* amorphous SiO2 with 4.1 OH per nm², MoO2Cl2 adsorbed on a full inhibitor layer of HCOOH (bound by HCOOH + OH* → CHO2* + H2O; 4.1 per nm²), less one molecule per cell,, 1.45 nm² cell: r2SCAN+rVV10 (remark: not checked against measurements; one patch of a glass that a learned potential made; the slab has a lower form) molecular ΔE$_{ads}$ (negative for binding) -1.03 eV
* a-InGaZnO$_4$, Ga atom (with a share of the trapped electrons; neighbours O at 1.84, 1.88 and 1.96 Å; nearest metal Zn at 2.66 Å; 1.52 Å from the defect) at an O vacancy (charge 0; the missing O was bonded to 1 In, 1 Ga and 2 Zn; nearest metals Ga at 1.5 Å, Zn at 1.7 Å, In at 2.3 Å, Zn at 2.6 Å and Zn at 3.3 Å): r2SCAN ΔSCF (remark: not checked against measurements; a learned potential made the glass) Ga 2p binding energy relative to the average for gallium in the defect-free film -0.69 eV
* Y adatom on Al-terminated D019 Al3Y(10-11), without reconstruction, thermodynamically most stable termination: DFT (r2SCAN) (remark: this method missed its lab check on pure metals' adatoms; its lowest form is Y on Al's site plus Al adatom; uses lower magnetic states in which it wasn't relaxed; this ideal face wouldn't be stable in equilibrium) diffusion barrier E$_m$ along [010] 0.74 eV, diffusion activation energy parallel to [010], including the defect formation energy, for the stoichiometric crystal at 300 °C 2.21 eV, hopping barrier along [010] measured from the deepest metastable state on the hop path 0.35 eV
* Si$_{0.5}$Ge$_{0.5}$(100)(2×1) with two H per dimer (one on each atom), etch step (*Ge)(*Si)Si(OH)2 + H2O(g) → (*Ge)Si(OH)3 + *SiH (H2O breaking the Si-Si back bond; once the site has reacted with 1 H2O), at the Si that starts bonded to O at 1.64, O at 1.65, Si at 2.36 and Ge at 2.41 Å, whose 2.36 Å bond breaks, 1.22 nm² cell: RPBE//r2SCAN+rVV10 (remark: r2SCAN+rVV10 missed its lab check on barriers; one random arrangement of the alloy) E(TS) − E(adsorbed reactants) 1.46 eV, saddle-point energy relative to the separated-reactant asymptote 1.27 eV, reverse barrier 1.67 eV
* Ca-substituted Ruddlesden-Popper Sr$_3$Ti$_2$O$_7$ (2 Ca on Sr sites per 2 f.u.), lowest arrangement found, stress-free, space group Cc, the ideal Ruddlesden-Popper cell's axes a ≤ b, single domain at 0 K and fixed strain: DFT-PBEsol (remark: the same calculation in r2SCAN+rVV10 missed its lab check; the cell is polar, so this may be a frozen ferroelectric's response) large-signal permittivity along b over ±1 MV/cm 86.7, electric-field-induced polarisation at 1 MV/cm along the stiffer of +b and −b 6.77 μC/cm2, ESD at 1 MV/cm along b (stiffer bias polarity) 3.20 J/cm³, P$_{ind}$ along b at 1 MV/cm (softer field polarity) 8.41 μC/cm2, W$_{st}$ (1 MV/cm, E ∥ b, softer sense) 4.32 J/cm³
* gas-phase ion-pair formation e⁻ + Rh(Me-amd)(cod) → Rh(Me-amd)⁻ + cod⁺ + e⁻, Me-amd: N,N'-dimethylacetamidinato, cod: 1,5-cyclooctadiene: B2GP-PLYP-D3(BJ)//ωB97X-D3(BJ) (remark: not checked against measurements; a ground state's spin is unsure) thermochemical threshold E$_{th}$(0 K) 12.43 eV
* reaction of Br$_2$ with In(OH)$_2$(AsH$_2$)(H$_2$O) in water to give AsH$_2$Br and InBr(OH)$_2$(H$_2$O), un-ionized molecules at 1 M in pure water, without explicit solvation: ωB97M-V/C-PCM//B3LYP-D4 (remark: checked against only a few measurements) ΔG$_{rxn}$ at 25 °C -198.2 kJ/mol
* the gas-phase dissociative ionization e⁻ + GaH2Cl → GaHCl + H⁺ + 2 e⁻: PBE0-D3(BJ)//ωB97X-D3(BJ) (remark: not checked against measurements) thermochemical threshold E$_{th}$(0 K) 16.81 eV
* Si (Fd-3m) with N on 0.781% of the Si sites (3.9×10²⁰ cm⁻³), periodic array of neutral dopants, at the undoped r2SCAN lattice, site symmetry 3m, no spin-orbit coupling: DFT (r2SCAN) (remark: not checked against measurements; another form is close in energy, and other methods may prefer it) energy shift of the lowest minority-spin split CBM level relative to the undoped host -0.099 eV, spectral weight (SW) of the lowest-energy minority-spin level arising from CBM splitting 52 %, ΔE$_{CBM}$ (doped − undoped, 2nd-lowest sublevel, minority spin) 0.111 eV, 2nd-lowest E$_c$ sublevel spectral weight (minority spin) 29 %, shift on doping of the third-lowest level into which the conduction band edge splits (minority spin) 0.230 eV, spectral weight of the third-lowest level into which the conduction band edge splits (minority spin) 17 %
* dissociation of adsorbed NH$_3$ into adsorbed NH$_2$ and H on CH$_2$CHCHCH$_2$-precovered Ru(0001) (2.0 CH$_2$CHCHCH$_2$ per nm²), slab area 1.02 × 10⁻¹⁴ cm² per cell: harmonic transition-state theory on RPBE//rev-vdW-DF2 (remark: any barrier to entering the layer is left out) log10 of the reactive uptake coefficient at 300 °C, excluding site blocking by the layer -10.3
* CoSi$_2$ (space group Fm$\bar{3}$m), substitutional nickel on the cobalt site (Ni$_\text{Co}$): DFT (r2SCAN) defect relaxation volume (192-site supercell) 0.7 Å^3, shortest defect–Si distance 2.33 Å, QTAIM charge of the Ni defect atom -1.13 e
* Co_3 cluster supported on a WS$_2$ monolayer: r2SCAN+rVV10 (remark: this method missed its lab check; reactions weren't searched for, so a lower one may exist) relative energy of the surface-bond-cleaving geometry versus the lowest-lying intact geometry -1.95 eV
* silicon (111) surface, fully chlorine-terminated with one Cl per top Si atom, after adsorbing 6.9 Cl per nm², removal of one surface atom as SiCl4(g), periodic surface cell, 1.15 nm² in area: r2SCAN+rVV10 (remark: not checked against measurements; a rebuilt layer, which a real surface needn't reach; an upper bound) removal energy at the easiest site found, with any ligands taken from the surface 0.87 eV
* gaseous Te(NMe2)2⁻, doublet, anion of: bis(dimethylamido)tellurium: ωB97X-D3(BJ) centre-to-ligand Te–N distance 2.206 Å, angle subtended at Te by two N atoms 155 deg
* neutral H atom interacting with a neutral Pd atom in vacuum, lowest-energy state found, classical scattering from the repulsive branch, H incident on Pd at rest, as a function of laboratory energy: scalar-relativistic r2SCAN (remark: not checked against measurements) S$_n$ at 101 eV 1.91 eV Å², S$_n$ at 303 eV 2.87 eV Å², S$_n$ at 1009 eV 3.46 eV Å², S$_n$ at 3028 eV 3.31 eV Å²
* B-Ta$_2$O$_5$, substitutional gadolinium on the tantalum site (Gd$_\text{Ta}$): DD-RSH-CAM zero-phonon transition energy for electron capture by the q = -1 defect 3.58 eV, lattice relaxation energy for electron capture by the -1 charge state 1.77 eV, average phonon energy for electron capture in charge state -1 51 meV, Huang–Rhys factor S (lower bound, electron capture, q = -1) 34.8, classical activation energy for non-radiative electron capture by a centre of charge -1 0.46 eV, peak emission energy E$_{em}$ for electron capture at charge -1 (if radiative) 1.81 eV
* GaAl$_7$N$_8$ (space group Cm), cobalt interstitial (Co$_\text{i}$), ordered alloy: r2SCAN with HSE06 band edges (remark: a lower state may be missing) ZPL energy for hole capture by the 0 charge state 3.80 eV, relaxation energy E$_{rel}$ (hole capture, initial charge 0) 1.16 eV, average phonon energy for hole capture in charge state 0 56 meV, Huang–Rhys factor (lower bound) for hole capture in the 0 charge state 20.9, classical activation energy for non-radiative capture of a hole by the defect with charge 0 1.49 eV, photoluminescence linewidth at room temperature for recombination of a valence-band hole with the defect in charge state 0 0.67 eV
* C2/m β-Ga$_2$O$_3$ with 1.67% Mo substitution on the Ga sublattice (6.3×10²⁰ dopants/cm³), charge-neutral periodic doping, site bonded to 6 oxygen atoms, cell fixed to the undoped r2SCAN lattice, no spin-orbit interaction: DFT (r2SCAN) (remark: not checked against measurements) molybdenum character of the conduction band edge 1.0 %, CBM exchange splitting ΔE$_{ex}$ (minority − majority) 0.005 eV
* O vacancy with 2 Al in place of Hf and Zr beside it near the interface of orthorhombic Hf0.5Zr0.5O2(100) on amorphous SiO2, in orthorhombic Hf$_{0.5}$Zr$_{0.5}$O$_2$, 0.3 Å from interface 1: hybrid DFT (HSE06) (remark: one site in one model) M$_{tot}$ (spin) for charge state -1 1 Bohr magnetons, Hirshfeld spin moment of the Si atom carrying the most spin, charge state -1 0.54 Bohr magnetons
* solid In(C9H19N2)2Cl (C9H19N2 has SMILES CCC(=NC(C)C)[N-]C(C)C), hypothetical C2/c molecular crystal with 2 formula units in the primitive cell, packing taken from the Al analog: rev-vdW-DF2 (remark: this method missed its lab check on differences between like compounds; this functional's sublimation energies depend on the pseudopotentials) static energy of sublimation ΔE$_{sub}$, phonons and molecular vibrations excluded 130.9 kJ/mol, ΔH$_{subl}$ at 298 K (est., static energy less 2RT) 126.0 kJ/mol, rigid-molecule static sublimation energy (in-crystal molecular geometry) 136.7 kJ/mol, monomer relaxation energy E(optimized) − E(crystal geometry) -5.7 kJ/mol
* symmetric Σ17 (530)[001] tilt boundary in bcc Mo with S atoms at the interface, interstitial impurity, 3.46 impurity atoms per nm²: DFT (r2SCAN) (remark: the solute changed the boundary's structure) smallest distance between an sulfur atom and any molybdenum atom 2.34 Å, Bader charge of the S solute -1.24 e, additional expansion perpendicular to the boundary plane vs. the clean boundary 0.31 Å
* one N2 molecule on free-standing graphene with a divacancy whose 4 rim atoms are replaced by O: RPBE-D3(0) on r2SCAN+rVV10 geometries (remark: r2SCAN+rVV10 missed its lab check on the few such cases measured) physisorption energy (negative if bound) -0.123 eV
* amorphous In-Ga oxide (In:Ga = 2:1), O vacancy (charge +1; the missing O was bonded to 2 In and 1 Ga; nearest metals Ga at 1.8 Å, In at 2.2 Å, In at 2.6 Å, In at 3.2 Å and In at 3.4 Å): LAK on r2SCAN geometries (remark: not checked against measurements; a learned potential made the glass; it may ionize in a larger cell; this form is never the stable one in HSE06) standard deviation of the full EPR spectrum due to In, Ga and H hyperfine splittings 93.9 mT, square root of the second central moment of the full EPR spectrum due to In, Ga and H hyperfine interactions without the nucleus contributing most 60.8 mT, spin delocalization (participation ratio, fraction of the ~180-atom cell) 0.050
* thorium at the coherent interface between Ir(111) and Ru(0001), 1 solute per 0.77 nm², 1:1 surface unit cell match, twist angle 0°, Ru strain 0.5% and 0.5%: DFT-PBEsol (remark: not checked against measurements; an idealized interface, with no sites tried inside the Ru) E$_{seg}$ at the most favorable segregation site, relative to a substitutional site in bulk Ir (negative if bound) -0.03 eV